Simulation summary

Within LDA, monoclinic ordered Pb$_2$Se$_{2.5}$S$_{0.5}$ in C2/m, monoclinic (constrained to the Sn$_4$Se$_5$S lattice) is found to have a near-Fermi-level density of states (DOS, window half-width ≈ 0.2 eV) of 0.174 states/eV per atom.
Within TM, rhombohedral AuGaSTe in R3m, rhombohedral (constrained to the InGaSTe lattice) is found to have a near-Fermi-level density of states (DOS, window half-width ≈ 0.2 eV) of 0.484 states/eV per atom and a mean carrier speed at the Fermi energy of 4.483 10⁵ m/s.
cubic Ru-Pt-Pd-Cu compound RuPtPdCu in F-43m, cubic (constrained to the FePtPdCu lattice) was studied in PBEsol, where its near-Fermi-level density of states (DOS, window half-width ≈ 0.2 eV) equals 1.252 states/eV per atom, its mean carrier speed at the Fermi energy equals 2.400 10⁵ m/s, its spin polarization near E$_F$ equals -18.49 % and its largest on-site spin moment equals 1.107 μ_B.
Ca3Ag2Al in P4/mmm was studied in HISS, where its near-Fermi-level density of states (DOS, window half-width ≈ 0.2 eV) equals 0.515 states/eV per atom.